{"compound": "monoclinic (P21/c) Hf0.5Zr0.5O2 with Ca on 6.25% of the cation sites and compensating vacancies on 3.12% of the O sites", "system": "clamped to the polar phase's (111) plane at 0% biaxial strain, in its own lowest orientation, one quasi-random Hf15Zr15Ca2O62 cell", "method": "r²SCAN", "remark": "not checked against measurements; the monoclinic phase is strongly distorted", "energy relative to the polar Pca21 film [meV per formula unit]": 37.8}
{"compound": "P42/nmc tetragonal Hf₀.₅Zr₀.₅O₂, Ga on 12.5% of cation sites, compensating O vacancies on 3.12% of O sites", "system": "clamped to the polar phase's (001) plane at -2% biaxial strain, in its own lowest orientation, one quasi-random Hf14Zr14Ga4O62 cell", "method": "r2SCAN+rVV10", "remark": "this method missed its lab check; the tetragonal cell is distorted, and is tetragonal only on average", "energy relative to the polar Pca21 film [meV per formula unit]": -43.6}
{"compound": "scandium-doped ZrO₂, monoclinic P21/c polymorph, 12.5% cation-site substitution, 3.12% of O sites vacant as compensation", "system": "clamped to the polar phase's (001) plane at +2% biaxial strain, in its own lowest orientation, one quasi-random Zr28Sc4O62 cell", "method": "r2SCAN+rVV10", "remark": "not checked against measurements; the polar phase is strongly distorted", "energy relative to the polar Pca21 film [meV per formula unit]": -60.7}
{"compound": "Y-Nb co-doped Pbcn HfO₂ (6.25 cat.% Y, 6.25 cat.% Nb)", "system": "clamped to the polar phase's (001) plane at -2% biaxial strain, in its own lowest orientation, one quasi-random Hf28Y2Nb2O64 cell", "method": "PBEsol", "remark": "not checked against measurements", "energy relative to the polar Pca21 film [meV per formula unit]": 26.3}
{"compound": "monoclinic (P21/c) HfO2 with Gd on 6.25% of the cation sites and compensating vacancies on 1.56% of the O sites", "system": "clamped to the polar phase's (111) plane at -1% biaxial strain, in its own lowest orientation, one quasi-random Hf30Gd2O63 cell", "method": "HSE06 on r2SCAN+rVV10 geometries", "remark": "not checked against measurements; the monoclinic phase is strongly distorted", "energy relative to the polar Pca21 film [meV per formula unit]": -6.9}
{"compound": "lanthanum-doped ZrO₂, monoclinic P21/c polymorph, 6.25% cation-site substitution, 1.56% of O sites vacant as compensation", "system": "clamped to the polar phase's (001) plane at -2% biaxial strain, in its own lowest orientation, one quasi-random Zr30La2O63 cell", "method": "HSE06 on r2SCAN+rVV10 geometries", "remark": "not checked against measurements", "energy relative to the polar Pca21 film [meV per formula unit]": -20.9}
{"compound": "HfO₂ in the antipolar Pbca structure, dual-substituted on the cation sublattice with 6.25% La and 6.25% Ta", "system": "clamped to the polar phase's (001) plane at 0% biaxial strain, in its own lowest orientation, one quasi-random Hf28La2Ta2O64 cell", "method": "r2SCAN+rVV10", "remark": "not checked against measurements", "energy relative to the polar Pca21 film [meV per formula unit]": -17.1}
{"compound": "monoclinic HfO₂, space group P21/c, with Ti substituted on 12.5% of the cation sublattice", "system": "clamped to the polar phase's (111) plane at 0% biaxial strain, in its own lowest orientation, one quasi-random Hf28Ti4O64 cell", "method": "PBEsol", "remark": "not checked against measurements; the monoclinic phase is strongly distorted", "energy relative to the polar Pca21 film [meV per formula unit]": 12.7}
{"compound": "barium-doped Hf₀.₅Zr₀.₅O₂, monoclinic P21/c polymorph, 3.12% cation-site substitution, 1.56% of O sites vacant as compensation", "system": "clamped to the polar phase's (001) plane at +1% biaxial strain, in its own lowest orientation, one quasi-random Zr16Hf15BaO63 cell", "method": "HSE06 on r2SCAN+rVV10 geometries", "remark": "not checked against measurements", "energy relative to the polar Pca21 film [meV per formula unit]": -42.4}
{"compound": "polar orthorhombic (Pca21) HfO2 with Nd on 6.25% of the cation sites and compensating vacancies on 1.56% of the O sites", "system": "clamped to the polar phase's (001) plane at -2% biaxial strain, in its own lowest orientation, one quasi-random Hf30Nd2O63 cell", "method": "r²SCAN", "remark": "not checked against measurements", "energy relative to the polar Pca21 film [meV per formula unit]": -22.5}
{"compound": "tetragonal ZrO₂ (P42/nmc)", "system": "clamped to the polar phase's (101) plane at +3% biaxial strain, in its own lowest orientation", "method": "PBEsol", "remark": "the same calculation in r2SCAN+rVV10 missed its lab check; the tetragonal cell is distorted, and is tetragonal only on average", "energy relative to the polar Pca21 film [meV per formula unit]": -2.7}
{"compound": "tetragonal (P42/nmc) Hf0.5Zr0.5O2 with Sn on 6.25% of the cation sites", "system": "clamped to the polar phase's (111) plane at 0% biaxial strain, in its own lowest orientation, one quasi-random Hf15Zr15Sn2O64 cell", "method": "r2SCAN+rVV10", "remark": "this method missed its lab check", "energy relative to the polar Pca21 film [meV per formula unit]": 50.8}
{"compound": "monoclinic (P21/c) HfO2 with Y on 6.25% of the cation sites and compensating vacancies on 1.56% of the O sites", "system": "clamped to the polar phase's (001) plane at 0% biaxial strain, in its own lowest orientation, one quasi-random Hf30Y2O63 cell", "method": "PBEsol", "remark": "not checked against measurements", "energy relative to the polar Pca21 film [meV per formula unit]": -42.8}
{"compound": "cerium-doped tetragonal-phase ZrO₂ (P42/nmc), doping level 12.5% of cation sites", "system": "clamped to the polar phase's (111) plane at +2% biaxial strain, in its own lowest orientation, one quasi-random Zr28Ce4O64 cell", "method": "HSE06 on r2SCAN+rVV10 geometries", "remark": "the same calculation in r2SCAN+rVV10 missed its lab check; the tetragonal cell is distorted, and is tetragonal only on average", "energy relative to the polar Pca21 film [meV per formula unit]": 2.4}
{"compound": "P42/nmc tetragonal ZrO₂, Sr on 6.25% of cation sites, compensating O vacancies on 3.12% of O sites", "system": "clamped to the polar phase's (001) plane at 0% biaxial strain, in its own lowest orientation, one quasi-random Zr30Sr2O62 cell", "method": "HSE06 on r2SCAN+rVV10 geometries", "remark": "the same calculation in r2SCAN+rVV10 missed its lab check; the tetragonal cell is distorted, and is tetragonal only on average", "energy relative to the polar Pca21 film [meV per formula unit]": -0.8}
{"compound": "Sr-doped antipolar orthorhombic Pbca Hf₀.₅Zr₀.₅O₂ with 6.25% Sr on the cation sites and 3.12% charge-compensating O vacancies on the O sites", "system": "clamped to the polar phase's (001) plane at 0% biaxial strain, in its own lowest orientation, one quasi-random Hf15Zr15Sr2O62 cell", "method": "HSE06 on r2SCAN+rVV10 geometries", "remark": "not checked against measurements", "energy relative to the polar Pca21 film [meV per formula unit]": -16.4}
{"compound": "monoclinic P21/c ZrO₂ with 3.12% anion-site N doping and 1.56% of O sites vacant for charge compensation", "system": "clamped to the polar phase's (001) plane at -2% biaxial strain, in its own lowest orientation, Zr32O61N2 cell", "method": "PBEsol", "remark": "not checked against measurements", "energy relative to the polar Pca21 film [meV per formula unit]": -43.2}
{"compound": "P42/nmc tetragonal Hf₀.₅Zr₀.₅O₂, La on 12.5% of cation sites, compensating O vacancies on 3.12% of O sites", "system": "clamped to the polar phase's (001) plane at +2% biaxial strain, in its own lowest orientation, one quasi-random Hf14Zr14La4O62 cell", "method": "r2SCAN+rVV10", "remark": "this method missed its lab check; the polar phase is strongly distorted; the tetragonal cell is distorted, and is tetragonal only on average", "energy relative to the polar Pca21 film [meV per formula unit]": 0.0}
{"compound": "Ba-doped antipolar orthorhombic Pbca HfO₂ with 6.25% Ba on the cation sites and 3.12% charge-compensating O vacancies on the O sites", "system": "clamped to the polar phase's (001) plane at -2% biaxial strain, in its own lowest orientation, one quasi-random Hf30Ba2O62 cell", "method": "PBEsol", "remark": "not checked against measurements", "energy relative to the polar Pca21 film [meV per formula unit]": -51.6}
{"compound": "Al- and Ta-codoped o-Hf₀.₅Zr₀.₅O₂ (Pca2₁), Al at 6.25% and Ta at 6.25% of the cation sublattice", "system": "clamped to the polar phase's (001) plane at 0% biaxial strain, in its own lowest orientation, one quasi-random Hf14Zr14Al2Ta2O64 cell", "method": "PBEsol", "remark": "not checked against measurements", "energy relative to the polar Pca21 film [meV per formula unit]": 0.0}
{"compound": "antipolar orthorhombic (Pbca) Hf0.5Zr0.5O2 with Gd on 12.5% of the cation sites and compensating vacancies on 3.12% of the O sites", "system": "clamped to the polar phase's (001) plane at +2% biaxial strain, in its own lowest orientation, one quasi-random Hf14Zr14Gd4O62 cell", "method": "r2SCAN+rVV10", "remark": "not checked against measurements", "energy relative to the polar Pca21 film [meV per formula unit]": -16.3}
{"compound": "P42/nmc tetragonal HfO₂, Al on 12.5% of cation sites, compensating O vacancies on 3.12% of O sites", "system": "clamped to the polar phase's (001) plane at -2% biaxial strain, in its own lowest orientation, one quasi-random Hf28Al4O62 cell", "method": "LDA", "remark": "the same calculation in r2SCAN+rVV10 missed its lab check; a more distorted form of the stress-free polar phase is lower; the tetragonal cell is distorted, and is tetragonal only on average", "energy relative to the polar Pca21 film [meV per formula unit]": -61.7}
{"compound": "polar orthorhombic (Pca21) ZrO₂ with Ti on 12.5% of the cation sites", "system": "clamped to the polar phase's (001) plane at +2% biaxial strain, in its own lowest orientation, one quasi-random Zr28Ti4O64 cell", "method": "PBEsol", "remark": "not checked against measurements", "energy relative to the polar Pca21 film [meV per formula unit]": -10.6}
{"compound": "Sc-doped antipolar orthorhombic Pbca HfO₂ with 6.25% Sc on the cation sites and 1.56% charge-compensating O vacancies on the O sites", "system": "clamped to the polar phase's (001) plane at -2% biaxial strain, in its own lowest orientation, one quasi-random Hf30Sc2O63 cell", "method": "HSE06 on r2SCAN+rVV10 geometries", "remark": "not checked against measurements", "energy relative to the polar Pca21 film [meV per formula unit]": -51.8}